LDA run on Mn-Pb compound MnPb₂ (I4/mcm) finished: DOS within ~0.2 eV of EF = 0.758 states/eV per atom, largest single-site spin moment (m_max) = 3.545 μ_B
rev-vdW-DF2 run on AuAs (P-3m1), on the lattice of PtAs finished: DOS within ~0.2 eV of EF = 0.373 states/eV per atom, average vF = 8.349 10⁵ m/s
SG4 run on In-Mg compound In₂Mg (C2/m) (remark: doubtful) finished: DOS within ~0.2 eV of EF = 0.418 states/eV per atom
TM run on cesium tin antimonide CsSnSb (P3m1) (remark: doubtful: the gap is so narrow that the bands may be inverted) finished: effective mass of electrons = 0.45 m_e